ZnGaSn [#69] | PET-OMat-S (machine-learned potential) (remark: doubtful: it relaxed to a cell whose proportions differ from the given one's by over 8%) | modulus of rigidity (Hill average) 7.30 GPa | modulus of elasticity (Hill average) 20.95 GPa | ν_VRH 0.434 | longitudinal sound speed in the polycrystalline material 3.084 km/s | polycrystalline transverse sound velocity 1.051 km/s | Debye temperature derived from elastic moduli 128.5 K
chalcopyrite AgAlS2 [I-42d], -1.2% biaxial strain in the (001) plane | PBEsol+D3(BJ) | calculated band gap 2.1 eV [experiment: unstrained AgAlS2 (chalcopyrite, I-42d): band gap 3.13 eV]
ordered Zn0.5Cd0.5Cl2 [#17] | r²SCAN (remark: doubtful) | hole effective mass (harmonic mean over directions) 1.271 m₀
ordered Mg0.25Cd0.75S [#215] | GGA-PBEsol | max. Γ phonon freq. (computed cell) 332.1 cm⁻¹ | mixing enthalpy with respect to F-43m MgS and F-43m CdS 0.529 meV atom⁻¹